DFT results

Q: What does ωB97M-V//ωB97X-D3(BJ) give for BH(NH$_{3}$) → B(NH$_{3}$) + H (gas phase) (remark: not checked against measurements; a ground state's spin is unsure)?
A: The D_0 is 3.67 eV.

Task: estimate the CCSD(T)//ωB97X-D3(BJ) result for the gas-phase dissociation SiF2(OMe) → SiF(OMe) + F (remark: not checked against measurements).
Answer: D_0 4.48 eV

Task: estimate the PBE0-D3(BJ)//ωB97X-D3(BJ) result for CoHCl → CoCl + H (gas phase) (remark: not checked against measurements).
Answer: D_0 2.65 eV

Task: estimate the PBE0-D3(BJ)//ωB97X-D3(BJ) result for the gas-phase dissociation AlCl3(thf) → AlCl2(thf) + Cl (thf: tetrahydrofuran) (remark: not checked against measurements).
Answer: D_0 5.24 eV

Task: estimate the B2GP-PLYP-D3(BJ)//ωB97X-D3(BJ) result for the gas-phase dissociation CO(OH)2 → HOCO2 + H (parent molecule: carbonic acid) (remark: not checked against measurements).
Answer: D_0 4.72 eV

Q: What does ωB97M-V//ωB97X-D3(BJ) give for the gas-phase dissociation HfCp(NH2)2 → Hf(NH2)2 + Cp (remark: not checked against measurements; the spin-orbit correction may lower a closed shell slightly too much)?
A: The D_0 is 4.24 eV.

Q: What does r²SCAN-D4//ωB97X-D3(BJ) give for the gas-phase dissociation TaCpCl4 → TaCl4 + Cp (remark: not checked against measurements)?
A: The D_0 is 2.74 eV.

Q: What does B2GP-PLYP-D3(BJ)//ωB97X-D3(BJ) give for the gas-phase dissociation Al(vinyl)3 → Al(vinyl)2 + C2H3 (remark: not checked against measurements)?
A: The D_0 is 3.92 eV.